First-principles data

compound & symmetry & case & functional & remark & result \\
\hline
rutile TiO2/ZrO2 (100) superlattice & - & 3 and 3 cation planes in turn, stress-free, space group P2 & r2SCAN+rVV10 & not checked against measurements & mean distance between titanium and its coordinating neighbours 1.932 Å; smallest nearest-neighbor distance around Ti 1.843 Å; ECoN(Ti) 5; largest titanium shift from the ideal position 0.28 Å; mean distance between zirconium and its coordinating neighbours 2.086 Å; smallest nearest-neighbor distance around Zr 2.070 Å \\
β-Si3N4(0001) with 6.0 NH2 and 6.0 NH per nm² & - & band of the bend of NH bonded to two Si (the higher in wavenumber of 2 such; one mode per cell) at the reacting site before the step N-H* + SiMe2(NMe2)2 → N-SiMe2(NMe2)* + HNMe2, 1.5 nm² cell & DFT (PBEsol) & not checked against measurements & IR intensity per cell with the field normal to the surface 8.2 km/mol \\
anatase cell of 8 TiO2 units with 5 of its titanium atoms replaced by germanium & - & one quasi-random cell, stress-free, space group P2, the ideal anatase cell's axes a ≤ b & DFT (PBEsol) & the same calculation in PBEsol on the r2SCAN+rVV10 structure missed its lab check & ion-clamped dielectric constant in the a direction 4.92; clamped-ion permittivity along the b axis 4.92; c-axis electronic dielectric constant 5.01 \\
antipolar Pbca phase of HfO2 with 12.5% of the cations replaced by Y, another 6.25% by Ge and 3.12% of the O atoms removed for charge compensation & - & stress-free, one quasi-random Hf26Y4Ge2O62 cell & r2SCAN+rVV10 & - & volume per cation site 33.50 Å³ \\
bare W(110) surface & - & surface W atom (bonded to 2 H and 10 W; level with the adsorbate-free surface's top heavy atom) beside reacted H2 (split into 2 × H (on W)), coverage 0.88 per nm² & PBEsol ΔSCF on r2SCAN+rVV10 geometries & its lab check passed, but had no case like this; other products may be lower & W 4f7/2 BE (vs. EF, one-point calibration to experiment) 31.25 eV; W 4f7/2 core-level shift with respect to the substrate line -0.14 eV \\
hydroxylated α-cristobalite SiO2(101) (single silanols, 4.9 OH/nm²) & - & C atom (in C16H36MgN4; bonded to 3 H and C; C-C 1.50 Å; one of 2 alike) of reacted bis(N,N'-diisopropylacetamidinato)magnesium (turned into C16H36MgN4 (with H2 from the slab, on O)), coverage 0.61 per nm² & r2SCAN ΔSCF on r2SCAN+rVV10 geometries & its lab check passed, but had no case like this; other products may be lower & C 1s binding energy (referenced to the vacuum level of the adsorbate-free surface, calibrated to one measured line) 291.56 eV \\
short-circuited thin-film capacitor of (001)-oriented P4mm KNbO3 contacted by the VO2 planes of two SrVO3(001) electrodes & - & 17 cation planes thick, ending in KO, cubic perovskite SrVO3 strained to fit the film, abrupt single-domain model & r2SCAN+rVV10 & not checked against measurements; sensitive to the k-mesh; sensitive to spin; carriers spilled into the film in r2SCAN+rVV10, so barriers and fields reflect a pinned band edge, not the interface & electric field in the film perpendicular to the interfaces (positive in the polarisation direction) -0.7 MV/cm \\
oxidation of the Si–Si bond in the silicon cluster model Si(SiH3)2(OH)-SiH3 by HO2⁻ in aqueous solution & - & 3 further explicit waters, etchant at 1 mol/L, multistep oxidation & r2SCAN-D4/SMD//B3LYP-D4 & this method missed its lab check & free energy of the pre-reaction complex with respect to the isolated reactants at 25 °C -20.7 kJ mol⁻¹; G(TS1) − G(separated reactants) for Si–O formation at 25 °C 16.7 kJ mol⁻¹; relative Gibbs energy of the intermediate adduct (25 °C, separated reactants taken as zero) -0.7 kJ mol⁻¹; TS2 free energy relative to the sum of the isolated reactants (Si-O forms as Si-Si and O-O break with H transfer, T = 25 °C) -14.3 kJ mol⁻¹; G(product complex) − G(separated reactants) at 25 °C -520.8 kJ mol⁻¹ \\
polar orthorhombic Hf0.5Zr0.5O2 (space group 29) with cation-site La at 6.25% and compensating O vacancies on 1.56% of the O sublattice & - & (111) film at -1% biaxial strain, one quasi-random Hf15Zr15La2O63 cell, lowest unconstrained path found for polarization reversal in 32 formula units & r2SCAN+rVV10 & not checked against measurements & ferroelectric switching energy barrier 35.6 meV per formula unit \\
amorphous phase of In-Ga-Zn-O with 1:1:2 cation stoichiometry & - & O atom (bonded to 1 In and 3 Zn; 2.92 Å from the defect) at an O vacancy holding one H (charge -1; as H on metal; the missing O was bonded to 2 In and 2 Zn; nearest metals In at 1.7 Å, Zn at 1.9 Å, Zn at 2.0 Å, Zn at 2.6 Å and Zn at 3.3 Å) & HSE06 on r2SCAN geometries & such values missed their lab check; a learned potential made the glass; it may ionize in a larger cell; metals trap two of the electrons, and in HSE06 such forms are almost never as stable as charge +1; includes a lasting rearrangement of the glass & ¹⁷O quadrupole coupling constant (C_Q) 1.27 MHz \\
gas-phase reaction Zn(NMe2)2 + H2S → Zn(NMe2)(SH) + HNMe2 & - & - & transition-state theory on ωB97M-V//PBE0-D3(BJ) & not checked against measurements; the reactants first form a complex; the barrier from the reactants' complex may be much higher & decadic logarithm of the rate per molecule (s⁻¹) at T = 200 °C with 100 Pa of the co-reactant 3.8; decadic logarithm of the rate per molecule (s⁻¹) at T = 300 °C with 100 Pa of the co-reactant 3.6; decadic logarithm of the rate per molecule (s⁻¹) at T = 400 °C with 100 Pa of the co-reactant 3.5 \\
ordered Ga0.125Al0.875N & Cm & point defect P_{N}, an ordered alloy, on the 2a site with 3 Al + 1 Ga neighbours at a mean 1.91 Å & HSE06 hybrid DFT & an unsure finite-size correction; the host's gap may be too narrow & (1+/6+) level relative to the valence band maximum 0.32 eV; (1+/6+) level's depth below the conduction band minimum 4.91 eV \\
gaseous Te(NMe2)⁻ & - & singlet, anion of: (dimethylamido)tellurium & ωB97X-D3(BJ) & - & zero point energy (ZPE) 2.213 eV \\
Sn-site As in free-standing 1T-SnS2 single layer & - & - & rev-vdW-DF2 & such values missed their lab check & (1-/0) level relative to the valence band maximum 0.96 eV; (1-/0) level's depth below the conduction band minimum 0.53 eV; CTL (0/-1) w.r.t. vacuum -5.99 eV \\
phosphosilicate glass with one P to eight Si (modelled as Si32P4O74) & - & one HCl molecule, at one cell's bottleneck, in a ring of 9 Si, 1 P and 10 O atoms, centred 2.14 Å from the nearest atom of the undisturbed glass, closest contact H to O 2.06 Å & transition-state theory on r2SCAN+rVV10 & not checked against measurements; the glass is a bond-switching model; for the intact gas, which may also react with the glass; a lower path may be missing; uncertain by an order of magnitude or more; a real film may be far more permeable & log10 permeability coefficient (mol m⁻¹ s⁻¹ Pa⁻¹) for that cell at 200 °C, dilute gas -27.2; log10 permeability coefficient (mol m⁻¹ s⁻¹ Pa⁻¹) for that cell at 400 °C, dilute gas -23.5; log10 permeability coefficient (mol m⁻¹ s⁻¹ Pa⁻¹) for that cell at 900 °C, dilute gas -19.7 \\
amorphous Si2N2O surface terminated with 1.7 NH2, 3.4 OH and 3.4 NH groups per nm² & - & reaction N-H* + BCl3 → N-BCl2* + HCl, 1.18 nm² cell & optB88-vdW//r2SCAN+rVV10 & not checked against measurements; its edge-sharing tetrahedra may be unusually reactive; one patch of a glass that a learned potential made; the slab has a lower form & overall energy change of reaction from isolated reactants to isolated products -0.48 eV \\